{"compound": "Sc-V-Fe compound ScVFe4", "space_group": "No. 216", "system": "neutral Fe vacancy (Vac_Fe), 24-atom supercell", "method": "r²SCAN", "remark": "doubtful", "electronic DOS in a window of about ±0.4 eV centered on the Fermi energy [states/eV per atom]": 0.742, "spin polarization ratio near the Fermi energy [%]": -42.22, "total spin magnetic moment of the cell [Bohr magnetons]": 21.92, "highest spin moment of any atom [Bohr magnetons]": 2.758}
{"compound": "Ga4InAs2Sb3", "space_group": "No. 160", "method": "HSE06", "electronic DOS in a window of about ±0.4 eV centered on the Fermi energy [states/eV per atom]": 0.024}